First-principles data

formula & system & functional & remark & result \\
\hline
unsupported (111) nanosheet comprising 3 cationic layers of orthorhombic Pca21-HfO2 & bulk P along [001], H2O surface density of 4 per 45 Å² on each of the two faces & r2SCAN+rVV10 & not checked against measurements; some molecules are loosely bound and turn easily; sensitive to the arrangement of H & vacuum level of the positively polarized surface relative to the negatively polarized surface -2.46 eV; Δ(E_vac − E_VBM) relative to the bare film (bulk VBM, mean of the two faces) -0.67 eV \\
a free-standing (111) film of 5 cation layers cut from polar orthorhombic (Pca21) Hf0.5Zr0.5O2 & polar axis c, Hf and Zr in alternate planes, with 2 × (OH⁻ added on the positive face and H⁺ added on the negative face) per 45 Å² cell & PBEsol on r2SCAN+rVV10 geometries & not checked against measurements; it may have no barrier to the lower form; sensitive to the arrangement of H; only metastable & vacuum level of the positively polarized surface relative to the negatively polarized surface 0.26 eV \\
unsupported (011) nanosheet comprising 12 cationic layers of orthorhombic Pca21-ZrO2 & polarization along c, 1 OH⁻ adsorbed on the positive surface and 1 H⁺ on the negative surface per 38 Å² cell & LDA on r2SCAN+rVV10 geometries & not checked against measurements; sensitive to the arrangement of H & vacuum level of the positively polarized surface relative to the negatively polarized surface 1.04 eV \\
a free-standing (0001) film of 5 cation layers cut from wurtzite (P63mc) GaN & bare & LDA on r2SCAN+rVV10 geometries & not checked against measurements; unsure, as the film's gap is nearly or fully closed in r2SCAN+rVV10; it may have no barrier to the lower form; only metastable & vacuum level of the positively polarized surface relative to the negatively polarized surface -2.51 eV \\
3-cation-layer free-standing (0001) slab of hexagonal wurtzite AlN (P63mc) & 2×2 supercell, 3 F⁻ adsorbed on the positive surface and as many H⁺ on the negative surface per 33 Å² cell & r2SCAN on r2SCAN+rVV10 geometries & not checked against measurements; sensitive to the arrangement of H & vacuum level of the positively polarized surface relative to the negatively polarized surface 4.67 eV \\